DFT (PBEsol) run on potassium fluoride in Fm-3m, (0 0 1) facet, 16.0 Å thick film finished: IP = 6.06 eV [measured: KF (Fm-3m): ionisation energy = 10.44 eV (photoelectric threshold)]